Calculated properties

According to r²SCAN+rVV10, a neutral Rb vacancy in Rb2CdPb in Cmcm (32-atom cell) (remark: doubtful: the moment doesn't fit the electron count, so bands are partly filled on this k-mesh) has a net spin moment of the cell of 0.750 μB and a largest spin moment on one atom of 0.137 μB.
According to optB86b-vdW, Nb_{W} in K2WO3S in P-1 (1 in every 4 substituted) has a net spin moment of the cell of 1 μB and a largest spin moment on one atom of 0.335 μB.
At the DFT-HSE06 level, Tl_{Cd} in CdIn2O4 in I41/amd (1 in every 4 substituted) (remark: doubtful) shows a net spin moment of the cell of 0.500 μB and a largest spin moment on one atom of 0.153 μB.
According to DFT-PBEsol, Sb_{Te} in Rb2Cu2HfTe4 in C222 (1 in every 16 substituted) has a net spin moment of the cell of 0.998 μB and a largest spin moment on one atom of 0.183 μB.
According to r²SCAN+rVV10, Mn_{Zn} (site 1 of 2) in Cd3ZnS4 in P3m1 (1 in every 6 substituted) has a net spin moment of the cell of 5 μB and a largest spin moment on one atom of 4.410 μB.
At the r²SCAN+D3(BJ) level, neutral Va_{O} in scheelite ScVO4 (calculated in a cell of 24 atoms) shows a net spin moment of the cell of 2 μB and a largest spin moment on one atom of 0.806 μB.
At the DFT-PBEsol level, Na_{In} in rhombohedral In2O3 (1 in every 16 substituted) shows a net spin moment of the cell of 2 μB and a largest spin moment on one atom of 0.216 μB.
At the DSH level, neutral Vac_{Bi} in MgBi2Te4 in R-3m (calculated in a cell of 28 atoms) (remark: doubtful) shows a net spin moment of the cell of 1 μB.
At the BEEF-vdW level, a neutral Ge-on-Co antisite in CaCoCuGe2 in I-4m2 (25-atom cell) (remark: doubtful) shows a net spin moment of the cell of 2.303 μB.
According to DFT-PBEsol, Pb_{Ga} in KGaPo2 in I4/mcm (1 in every 8 substituted) (remark: doubtful) has a net spin moment of the cell of 0.390 μB and a largest spin moment on one atom of 0.028 μB.
At the DFT (LDA) level, Ta substituting for Zr in ZrBr2I2 in P-1 (1 in 6) shows a net spin moment of the cell of 0.999 μB and a largest spin moment on one atom of 0.607 μB.
At the vdW-DF-cx level, P_{O} in a sheet of HPbOI (x_P = 25%) (remark: doubtful) shows a net spin moment of the cell of 0.163 μB and a largest spin moment on one atom of 0.037 μB.
According to r²SCAN+D3(BJ), W_{Ag} in chalcopyrite AgAlTe2 (1 in every 8 substituted) (remark: doubtful: a missing or small moment may come from starting with too little spin, or none) has a net spin moment of the cell of 1 μB and a largest spin moment on one atom of 0.503 μB.
According to WC, a neutral N vacancy (site 4 of 4) in Hf3Si3N8 in C2 (28-atom cell) has a net spin moment of the cell of 0.998 μB and a largest spin moment on one atom of 0.386 μB.
At the DFT-HSE06 level, neutral Vac_{N} (next to 3 Al and 1 Sc) in ScAlN2 in R3m (calculated in a cell of 32 atoms) (remark: doubtful) shows a net spin moment of the cell of 0.500 μB and a largest spin moment on one atom of 0.065 μB.
At the r²SCAN+rVV10 level, P substituting for O (site 2 of 4) in Ba4Ti3O10 in Fmm2 (1 in 20) shows a net spin moment of the cell of 1 μB and a largest spin moment on one atom of 0.715 μB.
At the DFT-r2SCAN level, Cd_{In} in In2GeSiO7 in Cm (1 in every 6 substituted) shows a net spin moment of the cell of 1 μB and a largest spin moment on one atom of 0.167 μB.
According to DFT-r2SCAN, N_{O} (1-fold site) in BaSrS2O8 in P-3m1 (1 in every 24 substituted) has a net spin moment of the cell of 1 μB and a largest spin moment on one atom of 0.510 μB.
At the DFT-r2SCAN level, Pb_{Nb} in TiTaNb2Co8 in P-4m2 (1 in every 4 substituted) (remark: doubtful) shows a net spin moment of the cell of 21.17 μB.
According to r²SCAN0, Ba_{Cs} (next to 6 H) in Cs3H2Br in P-3m1 (1 in every 12 substituted) (remark: doubtful) has a net spin moment of the cell of 0.000 μB and a largest spin moment on one atom of 0.000 μB.
At the rVV10 level, Sn_{Si} in CuSiO3 in Pmma (x_Sn = 25%) (remark: not the ground state) shows a net spin moment of the cell of 4 μB and a largest spin moment on one atom of 0.648 μB.
According to TASK, Cd_{Ag} in Ag3NbS4 in P-43m (1 in every 12 substituted) has a net spin moment of the cell of 1 μB and a largest spin moment on one atom of 0.369 μB.
At the TASK level, As substituting for S in Tl2HSI in P4mm (1 in 6) shows a net spin moment of the cell of 1.009 μB and a largest spin moment on one atom of 0.335 μB.
According to GAM, Si substituting for P in K2P2O5F2 in C2/c (1 in 8) has a net spin moment of the cell of 1 μB and a largest spin moment on one atom of 0.445 μB.